First-principles data

Crystal & Symmetry & System & Method & Density of states within about 0.2 eV of the Fermi level [states/eV per atom] & Spin polarisation near the Fermi level [%] & Largest spin moment on one atom [μB] \\
\hline
La2Co2AlAs & P4mm & +1.5% biaxial strain in the (001) plane, other dimensions held & GGA-PBEsol & 0.695 & 6.19 & 0.689 \\